DFT results

According to mBEEF, K3PSe3S [Cm, No. 8] has a volume per atom of 32 Å³ per atom. At the TPSSh level, PbZn3Se2STe [Cm, No. 8] shows a theoretical E_gap of 1.7 eV. According to MACE-MPA-0 (machine-learned potential), Pb2GeSiS8 [C2/m, No. 12] has a volume per atom of 23 Å³ per atom. At the MVS level, K2YInO4 (potassium yttrium indium oxide) [P2/m, No. 10] shows an electron band mass of 0.37 m_e. According to PET-OMat-S+D3(BJ) (machine-learned potential), BeZn2SSe2 [Imm2, No. 44] has a lowest zone-center optical phonon frequency (negative if imaginary) of 64.57 cm-1, a lattice thermal conductivity at 300 K, averaged over x, y and z of 14.49 W/(m K) and a mean phonon thermal conductivity κph at 300 K, excluding phonon-isotope scattering of 15.19 W/(m K). According to PBEsol, the Mg-Sc-Zn-Ga compound MgScZnGa [Pmmm, No. 47] has a bulk elastic modulus of 72 GPa. At the r2SCAN level, BaGe2Si2 [P-3m1, No. 164] shows a phonon-induced electrical resistivity parallel to the basal plane at 300 K of 19.67 μΩ-cm, a c-axis electron-phonon resistivity at 300 K of 51.16 μΩ-cm, a λe-ph of 0.372 and an electronic mean free path at T = 300 K of 10.61 nm. According to LDA, Pb2CaBiBr2Cl [P4/mmm, No. 123] has an enthalpy of formation of -1.0 eV atom⁻¹. According to MS-B86bl, CdHg2ZnTe4 (cadmium mercury zinc telluride) [P-4m2, No. 115] has an enthalpy of formation of -0.3 eV atom⁻¹. According to PET-OMat-S (machine-learned potential), Pb4SiGe5 [Cm] has a volume per atom of 30 Å³ per atom. At the PBEsol level, the Sc-Zr-Al compound ScZrAl [P4/nmm, No. 129] shows a stiffness matrix element C33 of 123.1 GPa, a stiffness matrix element C44 of 67.29 GPa, a direction-averaged Drude plasma frequency of 2.974 eV, a Drude ħω_p (ab-plane component) of 3.416 eV, an intraband plasma frequency ωp (E ∥ c) of 1.786 eV and an orientation-averaged ρλ product of 19.37 10⁻¹⁶ Ω m². At the r2SCAN level, SrMg3SnN4 (strontium magnesium tin nitride) [Cm, No. 8] shows an enthalpy of formation of -0.7 eV atom⁻¹. At the SG4 level, RbLi2ScAs2 (rubidium lithium scandium arsenide) [P-3m1, No. 164] shows an enthalpy of formation of -0.8 eV atom⁻¹. At the HSE06 level, GdTaSbO [P4/nmm] shows a theoretical E_gap of 0.0 eV. At the HSE06 level, SrNiF6 (strontium nickel fluoride) [R-3m, No. 166] shows a theoretical minimum direct energy gap of 3.746 eV. At the r2SCAN level, WRu2Li [Fm-3m] shows a volume per atom of 14 Å³ per atom. According to r2SCAN+rVV10, delafossite PdCoO2 [R-3m] has a volume per atom of 10 Å³ per atom. At the rVV10 level, Nb3VS10 (niobium vanadium sulfide) [Pm, No. 6] shows a volume per atom of 23 Å³ per atom. According to PBEsol, CsRbCa2Sb2 [P4mm] has a volume per atom of 41 Å³ per atom. According to MS2, B1 ZrC has a theoretical E_gap of 0.0 eV. At the HISS level, CdMg3S2Te2 [Pm, No. 6] shows a theoretical E_gap of 2.2 eV. According to SevenNet-l3i5 (machine-learned potential), BaSrI3Cl [R3m] has a max. Γ phonon freq. (computed cell) of 127.7 cm-1. According to HSE06, BaHN [I4mm, No. 107] has an electron band mass of 0.45 m_e. According to r2SCAN+SOC, SrRuIrAs2 (strontium ruthenium iridium arsenide) [I-4m2, No. 119] has a volume per atom of 20 Å³ per atom.